the aqueous oxidation of the Si-Sb bond of SiH2(OH)-SbH2 (a cluster model of antimony-doped silicon) by peracetic acid with HF, 3 further explicit waters, etchant at 1 mol/L, its parts already together, one-step oxidation | ωB97M-V/C-PCM//B3LYP-D4 (remark: this method missed its lab check) | Gibbs free energy barrier at 25 °C (largest rise from the reactants or any preceding minimum): 81.6 kJ/mol | base-10 logarithm of the per-bond Eyring rate in s⁻¹ at 25 °C and a pre-associated etchant concentration of 1 mol L⁻¹: -1.5
free-standing Al₂O₃(010) (θ parent phase, C2/m, thickness of 10 cation layers), reference cell for hkl: 11.8 × 2.9 × 5.6 Å, adsorbate loading per face: 3 HF per 64 Å² | r²SCAN+rVV10 (remark: not checked against measurements) | mean bond distance for surface fluorine with 1 nearest-neighbour cation: 1.67 Å | mean Bader charge on surface fluorine atoms coordinated to 1 cation: -0.85 e | mean bond distance from surface O to its 2 nearest-neighbor cations: 1.74 Å | average Bader charge on surface O atoms bonded to 2 cations: -1.60 e | mean bond distance from surface O to its 3 nearest-neighbor cations: 1.83 Å | average Bader charge on surface O atoms bonded to 3 cations: -1.65 e
α-AlF3(11-20), reaction Al* + 3 F* + 2 HBr(g) → Al vacancy + AlFBr2(g) + 2 HF(g) at a top Al atom (originally bonded to 5 F), 1.39 nm² cell | rev-vdW-DF2//r²SCAN+rVV10 (remark: r2SCAN+rVV10 missed its lab check on which materials etch) | overall reaction energy per removed atom: 4.01 eV
α-quartz SiO2 (space group P3221), vacancy of Si next to interstitial H, in its lowest form at each charge | HSEsol (remark: depends on the cell's size; not checked against measurements) | (0/−1) charge transition level above the VBM: 3.45 eV | pressure coefficient of the (0/-1) transition level relative to the valence band maximum: -256 meV/GPa | ∂(E_CBM − ε(0/-1))/∂P: 360 meV/GPa
RuSi (ruthenium monosilicide) (space group Pm3̄m), copper impurity atoms dissolved, element-rich limits at μ_i = μ_i(pure element) or where a vacancy formation energy reaches zero, other compounds neglected | RPBE on r²SCAN geometries (remark: the same calculation in r2SCAN missed its lab check; this route is in doubt) | Ru-rich equilibrium activation enthalpy of diffusion via V_Ru, with its most stable site as the zero of energy: 5.70 eV | equilibrium E_a for Ru-vacancy-assisted diffusion from the ground-state site, Si-rich: 4.29 eV
La₂Si₂O₇ in the amorphous state, reaction La-O + H2 → La-H + H-O of one molecule with one La-O bond, transition state, typical 2.43 Å bond, attacked La [8 O], leaving O [1 Si, 2 La, 108° and 157° to the bond] | r²SCAN+rVV10 (remark: a learned potential made the glass; other bonds change too; the attacked bond doesn't fully break) | r(La_attacked–O_leaving): 2.66 Å | La–H distance (attacked atom to the molecule's attacking atom): 2.18 Å | distance between the molecule's attacking and transferred hydrogen atoms: 1.32 Å | distance between the leaving-group oxygen and the transferring hydrogen: 1.05 Å
Al₃Zr (zirconium trialuminide) (space group I4/mmm), unsupported (101) film with a thickness of 2 nm, made, D0_23 structure, 41-layer slab, both surfaces Al-terminated, cut plane 0.49 Å above the next Al layer | RPBE on rescaled r²SCAN geometries (remark: not checked against measurements) | formation energy per atom relative to the bulk compound at 0 K (chemical potential of excess atoms taken from aluminum metal): 0.181 eV atom⁻¹ | 0 K surface excess energy per nominal area with a metallic Al reservoir for off-stoichiometric atoms: 1.64 J m⁻²
hafnon (hafnium silicate), Au substituting for Si (AuSi), chemical potentials referenced to the elemental phases | HSE06 (remark: not checked against measurements) | charge-state -3 formation energy (E_F at the VB maximum): 23.53 eV
diamond cubic silicon (space group Fd3̄m), interstitial Ni atom neighboring a substitutional S dopant (Niᵢ–S_{Si}), charge +1, spin 1/2, about C1 symmetry, nucleus: Si with 4 Si at 2.34 to 2.35 Å, 5.23 Å from the atom with the most spin | r²SCAN on HSE06 geometries | net unpaired spin inside the atomic Voronoi polyhedron: 0.017 electrons
amorphous indium-gallium oxide (1:5 In:Ga), O atom (bonded to 1 In and 1 Ga at 1.79 to 2.06 Å), pristine structure from quench run 4 | r²SCAN (remark: such values missed their lab check; a learned potential made the glass) | ¹⁷O QCC (C_Q): 5.54 MHz | electric field gradient asymmetry parameter: 0.29
H_i near the a-Al₂O₃/a-SiO₂ interface, d = 0.7 Å from interface 1 into a-SiO₂, bonding: 1 O (q = +1), 2 Al (q = -1) | HSE06 (remark: one site in one model; its depth differs with its charge) | net spin polarization N↑ − N↓ in charge state -1: 0.00 μB | nearest-neighbour distance of the H atom (H–Al), q = -1: 1.751 Å | IAO charge of the H atom, charge state -1: -0.29 e
crystalline InAlP₂ (P-4m2) with 6.8×10²⁰ cm⁻³ of Zn impurities at 6.25% In-site occupancy, ordered alloy supercell, periodic charge-neutral doping, pristine r2SCAN lattice constants, SOC not included | TASK on r²SCAN geometries (remark: the same calculation in HSE06 missed its lab check) | conductivity effective mass along c for the undoped host with rigid bands at the same hole concentration: 0.723 mₑ | conductivity effective mass perpendicular to c for the undoped host with rigid bands at the same hole concentration: 0.613 mₑ
a-InGaZnO (In:Ga:Zn = 3:1:1), O atom (bonded to 3 In; 1.97 Å from the defect) at interstitial H (charge -1; as a hydroxyl; nearest metals Ga at 2.4 Å, Ga at 2.4 Å, In at 3.0 Å, In at 3.0 Å and Zn at 3.3 Å) | LAK on r²SCAN geometries (remark: such values missed their lab check; a learned potential made the glass; metals trap two of the electrons, and in HSE06 such forms are almost never as stable as charge +1; includes a lasting rearrangement of the glass) | ¹⁷O QCC (C_Q): 3.87 MHz
regular Zn-O bond near the interface of amorphous Al₂O₃ on ZnO(112̄0), 0.1 Å into the ZnO from interface 1, total charge 0, reaction: Zn-O + H2 → Zn-H + H-O | RPBE (remark: one path at one site in one model; not checked against measurements) | E_a,rev: 0.44 eV
NH₂/H-terminated AlN(101̄0) (one NH₂ per surface Al, one H per surface N), etch step *NH + HI(g) → I (held as an anion, near the surface but with no covalent bond to it) + *NH-H (HI splitting its H-I bond), supercell cross-section 0.93 nm² | rev-vdW-DF2//r²SCAN+rVV10 (remark: not checked against measurements; other bonds change too) | reaction energy from separated reactants to product: -1.57 eV
a-InGaZnO (In:Ga:Zn = 2:3:1), O atom (bonded to 3 Ga; 2.83 Å from the defect) at an O vacancy with one H 3.9 Å away (charge -1; as H on metal; the missing O was bonded to 1 In, 2 Ga and 1 Zn; the metals nearest to the vacant site are Zn at 1.5 Å, Ga at 1.8 Å, Ga at 2.1 Å, Zn at 2.6 Å and In at 3.6 Å) | r²SCAN (remark: not checked against measurements; a learned potential made the glass; metals trap two of the electrons, and in HSE06 such forms are almost never as stable as charge +1; without the cell's charged background, about 0.2 eV higher per unit of positive charge; with the core hole its sign may differ) | initial-state oxygen 1s core-electron binding energy minus its mean value in the film without defects: 0.49 eV | initial-state O 1s core-level shift (CLS) from the same atom's binding energy in the pristine structure: 0.28 eV
clean Ge(001)-2×1, reaction H2S(g) → SH* + H* (dissociative adsorption) at the two atoms of one dimer (bare Ge and bare Ge), 2.56 nm² cell | RPBE//r²SCAN+rVV10 (remark: not checked against measurements) | precursor-state adsorption energy before reaction (negative = bound): -0.26 eV | reaction energy relative to the separated reactants: -1.02 eV
gaseous SbCl2(OEt), name: dichloro(ethoxo)antimony | binary-encounter-Bethe (BEB) theory on G0W0 levels//ωB97X-D3(BJ) (remark: not checked against measurements) | electron impact energy at maximum σ_ion: 70 eV
amorphous gallium-zinc oxide (1:1 Ga:Zn), Ga atom (bonded to 4 O; 3.16 Å from the defect) at an O vacancy holding one H (charge +1; as H on metal; the missing O was bonded to 2 Ga and 1 Zn; nearest metals Ga at 1.5 Å, Ga at 2.1 Å, Zn at 2.3 Å, Ga at 3.3 Å and Ga at 3.4 Å) | r²SCAN (remark: not checked against measurements; a learned potential made the glass; without the cell's charged background, about 0.2 eV higher per unit of positive charge; with the core hole its sign may differ) | initial-state gallium 1s core-electron binding energy minus its mean value in the film without defects: 0.00 eV | initial-state Ga 1s core-level shift (CLS) from the same atom's binding energy in the pristine structure: 0.01 eV
amorphous In-Ga oxide (In:Ga = 1:1), O atom (bonded to 3 In and 1 Ga at 1.86 to 2.29 Å), defect-free, quenched sample 8 | HSE06 on r²SCAN geometries (remark: such values missed their lab check; a learned potential made the glass) | ¹⁷O QCC (C_Q): -2.04 MHz
fluorinated wurtzite ZnO(101̄0) (F coverage 11.9 nm⁻²), O atom (in C5H7O2; bonded to C, and to Zn of the surface; accepting an H bond from O) of reacted acetylacetone (enol) (split into C5H7O2 (on Zn) and H (on O)), adsorbed at a surface density of 0.75 × 10¹⁴ per cm² | r²SCAN ΔSCF on r²SCAN+rVV10 geometries (remark: its lab check passed, but had no case like this; the surface is metastable, as it has a lower form; other products may be lower) | O 1s core ionization energy (relative to the vacuum level of the surface with no adsorbate, calibrated using one experimental peak): 537.99 eV | XPS chemical shift of O 1s from the substrate component: 0.81 eV | O 1s XPS shift due to initial-state effects, measured from the substrate's own peak: -0.19 eV | O 1s final-state shift vs. the substrate line: 1.00 eV
reaction Ru(C2H5)Cp(CO)2* + O* → Ru(C2H4)Cp(CO)2* + OH* on Ru(0001) precovered with 7.5 O per nm², cell cross-section 1.59 nm^2 | harmonic transition-state theory on RPBE//rev-vdW-DF2 (remark: an adsorbed state may be short-lived; may be too fast, as any rise to the separated fragments isn't counted) | log10 k_fwd (s⁻¹ per site, unit coverages) at 200 °C: -8.9 | log10 k_fwd (s⁻¹ per site, unit coverages) at 300 °C: -5.0 | log10 k_fwd (s⁻¹ per site, unit coverages) at 400 °C: -2.3
zinc-blende boron nitride, Ni substituting for B (NiB), charge +1, spin 1, about Cs symmetry, nucleus: N with 3 B at 1.53 to 1.55 Å and 1 Ni at 1.77 Å, 1.77 Å from the atom with the most spin | r²SCAN on HSE06 geometries (remark: in a test radical the isotropic part was over 25% off the all-electron value) | ¹⁴N Fermi contact hyperfine constant: 11.0 MHz | nitrogen-14 anisotropic hyperfine parameter (A∥ − a)/2: 7.32 MHz
CHCNH₂* dissociating to CHCNH* + H* on Al/Cu-terminated θ-CuAl₂(101) | rev-vdW-DF2 (remark: this method missed its lab check; the surface itself rearranges) | transition-state energy relative to the adsorbed reactant: 1.36 eV | apparent activation barrier, referenced to the gas-phase reactant: -1.16 eV
Hf(NEtMe)4 adsorbed on fluorinated bixbyite In2O3(111), with 3.4 bridging F per nm², 0.56 intact molecules per nm² | r²SCAN+rVV10 (remark: a bond of the surface opens) | net atoms-in-molecules (Bader) charge on the adsorbate: 0.32 e | adsorption-induced vacuum level shift: -1.15 eV
clean W(110) surface, band of the symmetric W-O stretch of O bonded to Mo and two W (mixed with the Mo-O stretch of O bonded to Mo and two W; one mode per cell) at the reacting site before the step MoO2Cl* → MoO2* + Cl* (earlier: MoO2Cl2 dissociates at its bond to Cl), supercell cross-section 1.1 nm² | GGA-PBEsol (remark: not checked against measurements; other bonds also changed, which the equation doesn't show) | infrared band strength per cell for out-of-plane polarisation: 1.1 km/mol
gaseous ZnMe2(PH3), name: dimethyl(phosphine)zinc | G0W0@ωB97X-D3(BJ)//ωB97X-D3(BJ) (remark: not checked against measurements) | IE of occupied level 8, numbered from the top with degenerate levels merged: 15.9 eV | IE of occupied level 9, numbered from the top with degenerate levels merged: 16.1 eV | IE of occupied level 10, numbered from the top with degenerate levels merged: 21.2 eV | IE of occupied level 11, numbered from the top with degenerate levels merged: 21.5 eV
reaction RuCp2(g) + 15/4 Al(CH3)3(g) → RuAl(s) + 11/4 AlCp(g) + 15/2 CH4(g) | ωB97M-V with measured sublimation enthalpies and rev-vdW-DF2's formation energy of the solid (remark: this method missed its lab check) | Δ_rH(298 K): -1.67 eV
β-Si₃N₄(0001) surface with 6.0 NH₂ and 6.0 NH groups per nm², Ru atom (in a molecule with no bond to the surface; bonded to 10 C) of intact adsorbed Ru(EtCp)2, adsorbed at a surface density of 0.67 × 10¹⁴ per cm² | r²SCAN ΔSCF on r²SCAN+rVV10 geometries (remark: its lab check passed, but had no case like this; its calibration, in a metal, may not carry over; less sure for a transition metal in a compound) | Ru 3d5/2 core ionization energy (relative to the vacuum level of the surface with no adsorbate, calibrated using one experimental peak): 284.71 eV
thermal Ir ALD (CpIr(COD) + O₃) on Ir(111), doses: 10 Pa for 2 s then 100 Pa for 10 s, with 5 s purges, cod: 1,5-cyclooctadiene | a mean-field microkinetic model on r²SCAN+rVV10//rev-vdW-DF2 (worse than guessing on published processes) (remark: this model missed its lab check; the model has no sink for the precursor's carbon, so any that stays limits growth; saturation is unsure, as dense layers rebuild the surface; no growth of Ir, with solid C favoured; that may be false, as this functional puts deposition too far uphill) | net per-cycle Ir growth at 400 °C: 0.00 atoms/nm²
substitutional H on an O site in amorphous indium zinc oxide (In/Zn = 1/5) | r²SCAN (remark: a learned potential made the glass; not checked against measurements; leaves out levels buried in the valence band; some of its traps are shallow in r2SCAN, and may ionise in a larger cell) | σ(occupied KS defect level) over sites, q = -1: 0.30 eV
a C vacancy near the interface of SiO2 on the polar faces of 4H-SiC (model 3), 3.2 Å into the 4H-SiC from interface 2, the C face, (000-1), of 4H-SiC against SiO2, at a site bonded to 4 Si, Fermi level at the VBM of 4H-SiC, against graphite | HSE06 (remark: one site in one model; the carrier is trapped on other atoms nearby; involves a charge that breaks a bond of the interface's own; not checked against measurements) | defect formation energy in charge state -1: 7.18 eV | defect formation energy in charge state -2: 9.68 eV